Computed values

HSE06-D3(BJ)//r2SCAN+rVV10 with a CCSD(T) cluster correction run on amorphous SiO2 with 4.1 OH per nm², etch step (*O)2SiF2 + CF4(g) → (*O)SiF3 + *OCF3 (CF4 breaking the Si-O back bond; once the site has reacted with 1 HF), at the Si that starts bonded to F at 1.57, F at 1.58, O at 1.60 and O at 1.61 Å, whose 1.61 Å bond breaks, 1.45 nm² cell (remark: r2SCAN+rVV10 missed its lab check on barriers; one patch of a glass that a learned potential made; one site of one small amorphous model; the surface is metastable, as it has a lower form) finished: intrinsic activation barrier (referenced to the adsorbed reactants) = 3.24 eV, TS energy relative to isolated reactants = 3.03 eV, back-reaction barrier = 3.36 eV, largest energy rise from any state to a later one on the reaction profile (overall barrier) = 3.24 eV
HSE06-D3(BJ)//r2SCAN+rVV10 run on Si(110) surface with its remaining dangling bonds terminated by H, reaction AsH3(g) → AsH2* + H* (dissociative adsorption) at two bonded surface atoms (bare Si and bare Si), A = 1.25 nm² per surface cell (remark: r2SCAN+rVV10 missed its lab check on barriers) finished: transition-state energy relative to the adsorbed state = 0.52 eV, ETS relative to separated reactants = -0.49 eV, reverse barrier height Eb,rev = 2.18 eV
rev-vdW-DF2//r2SCAN+rVV10 run on a-Al2O3 (7.2 OH/nm²), reaction SiH3Cl → SiH3* + Cl*, A = 1.11 nm² per cell (remark: r2SCAN+rVV10 missed its lab check on barriers; a lower path may exist; includes a surface proton's move; one patch of a glass that a learned potential made; the slab has a lower form) finished: ΔE‡ (from the adsorbed state) = 1.21 eV
r2SCAN+rVV10 run on otherwise clean Ge(001)-2×1, reaction BH2* → BH* + H* (decomposition of an adsorbed fragment; the group's H moves to a surface Ge atom that is two bonds from its site, and its B atom bonds to a surface Sn atom that is bonded to its site) at the two atoms of one dimer (Ge-BH2 and Sn-H), 2.56 nm² cell (remark: this method missed its lab check on barriers; the surface rearranged as it relaxed) finished: activation barrier = 1.79 eV, reverse barrier height Eb,rev = 0.91 eV
ωB97M-V//r2SCAN+rVV10 run on β-Si3N4 (0001) surface with OH and NH densities of 6.0 and 6.0 nm⁻², respectively, reaction O-H* + HfCl4 → O-HfCl3* + HCl (first ligand exchange), A = 1.50 nm² per surface cell (remark: r2SCAN+rVV10 missed its lab check on barriers; a lower path may exist) finished: transition-state energy relative to the adsorbed state = 1.10 eV, ETS relative to separated reactants = -0.01 eV, reverse reaction barrier measured from an intermediate = 0.60 eV, maximum uphill energy along the full pathway through desorption, from any state to any later one = 1.18 eV
HSE06-D3(BJ)//r2SCAN+rVV10 with a ωB97M-V cluster correction run on Si(110) surface with its remaining dangling bonds terminated by H, reaction GeCl2(g) → GeCl2* (addition to dangling bonds; the Ge atom bridges the two sites) at two bonded surface atoms (bare Ge and bare Ge), A = 1.25 nm² per surface cell (remark: r2SCAN+rVV10 missed its lab check on barriers; a barrierless path may exist) finished: transition-state energy relative to the adsorbed state = 0.22 eV, ETS relative to separated reactants = -0.58 eV, reverse barrier height Eb,rev = 0.27 eV
r2SCAN+rVV10 run on a-HfO2 (6.7 OH/nm²), reaction WF6 → WF5* + F*, A = 1.19 nm² per cell (remark: this method missed its lab check on barriers; a higher saddle may lie on the way; includes a rearrangement of the surface; one patch of a glass that a learned potential made; other bonds change too) finished: ΔE‡ (from the adsorbed state) = 0.78 eV
PBE0-D3(BJ) on r2SCAN+rVV10 geometries run on Si28B6P4O75 glass (a borophosphosilicate with Si, B and P in the atomic proportions 14:3:2), reaction Si-O + H2 → Si-H + H-O of one molecule with one Si-O bond, for the bond with the lowest-lying transition state identified (remark: barely checked against measurements; the glass is a bond-switching model; probably about 0.2 eV too low, to judge by coupled cluster on molecules; a higher saddle may lie on the way) finished: activation barrier ΔE‡ referenced to the molecule's most stable precursor state at the bond = 1.49 eV
optB88-vdW//r2SCAN+rVV10 run on bare W(110), reaction Hf(OiPr)4 → Hf(OiPr)3* + OiPr* (Hf(OiPr)4 = tetraisopropoxohafnium), 1.48 nm² cell (remark: r2SCAN+rVV10 missed its lab check on barriers; a lower path may exist) finished: ΔE‡ (from the adsorbed state) = 0.52 eV, ETS relative to the separated reactants = -3.05 eV
r2SCAN+rVV10 run on bare Mo(110) surface, reaction Mo(PhEt)2 → C16H19Mo* + H* (by C-H scission; Mo(PhEt)2 = bis(ethylbenzene)molybdenum) at a full inhibitor layer of bis(dimethylamino)dimethylsilane (bound by SiMe2(NMe2)2 → SiC6H17N2* + ½ H2; 2.0 per nm²), A = 1.54 nm² per cell (remark: not checked against measurements; the inhibitors move aside, over an unknown barrier) finished: ΔE‡ (from the adsorbed state) = 1.48 eV
HSE06-D3(BJ)//r2SCAN+rVV10 run on Cu2O(100) slab with 5.6 bridge-bonded OH per nm² (native Cu oxide model), reaction O-H* + Ru(EtCp)(NC4H4) → O-Ru(EtCp)* + pyrrole (Ru(EtCp)(NC4H4) = (ethylcyclopentadienyl)(pyrrolyl)ruthenium), A = 1.43 nm² per cell (remark: r2SCAN+rVV10 missed its lab check on barriers; a higher saddle may lie on the way) finished: ΔE‡ (from the adsorbed state) = 1.69 eV, ETS relative to the separated reactants = 0.41 eV